Crystal  Space group  Theory  Formation energy [eV/atom]
GdFe₆Ga₆  Immm, no. 71  DFT-r2SCAN  -0.3